Calculated properties

[ωB97X-D3(BJ)] RhH(PF3)4 + HCl → RhCl(PF3)4 + H2 protolysis transition state in the gas phase, S = 0 pathway: d(H–H) of the forming bond = 0.94 Å, MBO(H–H) for the bond being formed = 0.46